Task: estimate the r2SCAN+rVV10 result for iPrOH adsorbed on hydroxylated monoclinic HfO2(001), with 7.6 bridging OH per nm² (not dissociated, surface concentration 0.95E14 cm-2).
Answer: net Bader charge on the adsorbate 0.03 e and vacuum level shift on adsorption -0.68 eV

Task: estimate the LAK ΔSCF on r2SCAN geometries result for a Ga atom (neighbours O at 1.80, 1.82, 1.85 and 1.98 Å; nearest metal Ga at 2.72 Å; 2.71 Å from the defect) at an O vacancy (charge +2; the missing O was bonded to 2 Ga and 1 Zn; nearest metals Ga at 2.7 Å, Ga at 3.2 Å, Ga at 3.3 Å, Zn at 3.4 Å and Ga at 3.5 Å) in non-crystalline Ga-Zn oxide of metal composition Ga:Zn = 1:1 (remark: not checked against measurements; a learned potential made the glass; includes a lasting rearrangement of the glass; without the cell's charged background, about 0.2 eV higher per unit of positive charge).
Answer: core-level Ga 2p binding-energy shift (relative to its element's mean in the defect-free film) 0.58 eV

Task: estimate the B3LYP-D4/C-PCM result for the first transition state in the aqueous cleavage of the Si-Cl bond of Si(SiH3)3-Cl (a cluster model of silicon after a halogen's etch) by HF2⁻ (2 further explicit waters, etchant at 1 mol/L, associative path; at this point: Si-F forms).
Answer: Si-Cl distance (bond to the leaving group) 2.270 Å, magnitude of the imaginary frequency 52 cm-1, Si-F distance (forming bond) 2.168 Å and angle between the forming bond and the bond to the leaving group 179 degrees

Q: What does transition-state theory on rev-vdW-DF2//r2SCAN+rVV10 give for the reaction N-H* + TiCl4 → N-TiCl3* + HCl (first ligand exchange) on GaN(10-10) surface with one NH2 bonded to each topmost Ga atom and one H to each topmost N atom (cell area 0.99 nm²) (remark: r2SCAN+rVV10 missed its lab check on barriers; a higher saddle may lie on the way; the products lie above the transition state)?
A: The log10 of the rate constant of crossing the barrier in s⁻¹ (from the adsorbed state, 100 °C) is 0.8, the log10 of the rate constant of crossing the barrier in s⁻¹ (from the adsorbed state, 200 °C) is 3.2, the log10 of the rate constant of crossing the barrier in s⁻¹ (from the adsorbed state, 300 °C) is 4.8 and the log10 of the rate constant of crossing the barrier in s⁻¹ (from the adsorbed state, 400 °C) is 5.9.

Q: What does rev-vdW-DF2 give for WCl6_ads + BH2_ads → WCl5_ads + BH2Cl_ads over W(110) (remark: this method puts whole depositions too far uphill)?
A: The reaction energy (each species adsorbed separately) is -3.15 eV.

Q: What does r2SCAN on HSE06 geometries give for calcium at the tin position in tetragonal rutile SnO2 (charge -1, spin 1/2, about Cs symmetry, nucleus: Sn with 6 O at 2.05 to 2.07 Å, 4.72 Å from the atom with the most spin, mean of 2 alike) (remark: the isotropic part lacks core polarization)?
A: The isotropic ¹¹⁹Sn hyperfine coupling a is 28.3 MHz and the axial ¹¹⁹Sn hyperfine coupling b (A∥ = a + 2b) is -0.61 MHz.

Q: What does r2SCAN give for a dangling orbital on arsenic back-bonded to two Ga atoms close to where Al2O3 meets the As-terminated (001) face of GaAs (0.7 Å into the GaAs from interface 1, the upper As-terminated (001) face of GaAs against Al2O3, total charge -1, reaction: As-H + H in a bond of the channel → bare As + H2) (remark: one path at one site in one model; the bonds that change differ from those named; the H2 is bound to the site; an end point may not be fully relaxed; the path dips below its end; not checked against measurements)?
A: The energy of the final state relative to the neutral dangling bond alone, H2 in the gas and an electron at the conduction edge of GaAs is -0.33 eV.

Q: What does HISS give for Ca on La's site in rhombohedral LaAlO3 (R-3c) (net spin 1 μB at charge 0 and 0 μB at charge -1) (remark: such values missed their lab check)?
A: The vertical emission energy if radiative (electron capture at charge 0) is 4.18 eV and the vertical photoionization energy (hole release from charge 0) is 1.98 eV.